First-principles data

PrRu2Si2 (No. 129) | r2SCAN, from the Fermi surface | mean plasma frequency: 4.02 eV
LaRh2Al3 (No. 63) | r2SCAN, from the Fermi surface | mean plasma frequency: 3.74 eV
HfFeCo (No. 74) | r2SCAN, from the Fermi surface | mean plasma frequency: 3.68 eV
TbY3Al8 (No. 160) | r2SCAN, from the Fermi surface | mean plasma frequency: 3.55 eV
MnIr5 (No. 10) | r2SCAN, from the Fermi surface | mean plasma frequency: 5.49 eV
L12 scandium trialuminide | r2SCAN, from the Fermi surface | mean plasma frequency: 5.94 eV
Au3Ti6N4 (No. 160) | r2SCAN, from the Fermi surface | mean plasma frequency: 2.04 eV
B2 ScRh | r2SCAN, from the Fermi surface | mean plasma frequency: 4.55 eV